| Compound | Symmetry | Theory | Computed electronic band gap [eV] |
|---|---|---|---|
| TiNi2ZnSb2 | I-42d | DFT (PBE) | 0.00 |